Computed values

We ran HSE06@PBE on NaInTe2 (space group #140) (at 1 GPa) and found that its calculated E_g is 1.26 eV.
We ran PW91 on In4P2AsSb (space group #115) (-1.5% biaxial strain in the (001) plane) and found that its atomic volume is 28.8 Å³ per atom.
When CaTa2Pb2 (space group #129) is calculated with LAK, the DOS within ~0.2 eV of E_F is 1.200 states/eV per atom.
When Lu2Ni21B6 (space group #225) is calculated with GGA-PBE, the atomic volume is 10.3 Å³ per atom.
When AlB5N5P (space group #8) is calculated with r²SCAN+rVV10, the atomic volume is 12.0 Å³ per atom.
When GeSc2Se2Te2 (space group #119) is calculated with WC, the atomic volume is 25.1 Å³ per atom.
When CuAuRe2O8 (space group I-4) (on the lattice of NaAuRe2O8) is calculated with AM05, the calculated E_g is 0.60 eV.
We ran SCAN on Si4Ge3C (space group P-43m) and found that its atomic volume is 18.0 Å³ per atom.